First-principles data

r²SCAN gives tetragonal vanadium rhenium oxide (VReO6) (P4mm) a magnetization M of 0.00 Bohr magnetons per atom.
r2SCAN+rVV10 gives monoclinic Li9Al4 intermetallic (C2/m) a D_calc of 1.31 g/cm^3, a decomposition energy (negative if stable) of -2 meV atom⁻¹, a cohesive energy of 2.43 eV per atom and an electronic density of states at the Fermi level N(E_F) of 0.22 per eV per atom.
r2SCAN+rVV10 gives tetragonal KClF (I4/mmm) a D_calc of 2.44 g/cm^3, a decomposition energy (negative if stable) of -23 meV atom⁻¹ and a cohesive energy of 3.12 eV per atom.
HSE gives rhombohedral potassium lithium niobium oxide (KLi3Nb4O12) (R3) a theoretical band gap E_g of 4.36 eV.